First-principles data

Q: What does HSE06 (partly with r²SCAN force constants) + T-matrix and Boltzmann transport give for O<sub>C</sub> in β-silicon carbide (defect charge +2, concentration 1e20 cm⁻³, carrier-phonon scattering not included) (remark: the same calculation in r2SCAN missed its lab check on dopants that give free carriers; the defect's scattering is probably a little low)?
A: The average phonon-defect scattering rate at 2 THz due to force-constant changes only is 0.14 ns⁻¹, the average phonon-defect scattering rate at 3 THz due to force-constant changes only is 0.96 ns⁻¹, the average phonon-defect scattering rate at 4 THz due to force-constant changes only is 4.9 ns⁻¹, the average phonon-defect scattering rate at 6 THz due to force-constant changes only is 210 ns⁻¹, the average phonon-defect scattering rate at 8 THz due to force-constant changes only is 68 ns⁻¹ and the average phonon-defect scattering rate at 12 THz due to force-constant changes only is 93 ns⁻¹.